| crystal | symmetry | system | theory | remark | substitution energy [eV] |
|---|---|---|---|---|---|
| ordered MoS0.5Te1.5 | P3m1 | substitutional Sb on the Te site (site 2 of 3), 1 of 12 replaced | rev-vdW-DF2 | - | 1.06 |
| MgMnSeTe | Pm | substitutional Ga on the Mn site, 1 of 8 replaced | RPBE | doubtful: it includes the strain energy of another functional's geometry | 0.24 |
| BC2N | P2221 | O substituting for N, under -0.8% of biaxial strain in the (010) plane, 1 in 8 | DFT (PBEsol) | - | 1.28 |
| Fe2CoNiB4 | Pm | Mn substituting for Fe (site 1 of 2), 1 in 8 | DFT (PBE) | - | -0.17 |
| cristobalite-type BPO4 | I-4 | substitutional Sn on the P site, 1 of 5 replaced | DFT-LDA | doubtful: it includes the strain energy of another functional's geometry | 6.15 |
| wurtzite GaN | P63mc | substitutional Al on the Ga site, 1 of 18 replaced | DFT (PBEsol) | - | -1.74 |
| ordered Ta2Se0.5S0.5 | P4mm | substitutional Te on the S site, 1 of 4 replaced | PET-OMAD-S (machine-learned potential) | - | 1.28 |
| fcc Ag | - | Au on a lattice site, 1 of 27 replaced | optB88-vdW | doubtful: it includes the strain energy of another functional's geometry | -0.20 |
| CdZn2Te3 | P63mc | substitutional Al on the Zn site (site 1 of 2), 1 of 12 replaced | r²SCAN+D3(BJ)-ATM | doubtful: it includes the strain energy of another functional's geometry | 1.25 |
| Li2AuP | P63/mmc | substitutional Zn on the Li site, 1 of 16 replaced | WC | doubtful: it includes the strain energy of another functional's geometry | 1.86 |
| MgZn2S3 | P3m1 | Ga substituting for Zn (site 1 of 2), under +1% of biaxial strain in the (0001) plane ({111} on the underlying cubic axes), 1 in 8 | DFT-LDA | - | 1.47 |
| In2Ga2SSe3 | P3m1 | P substituting for S, 1 in 4 | revPBE+D3 | doubtful: it includes the strain energy of another functional's geometry | 1.30 |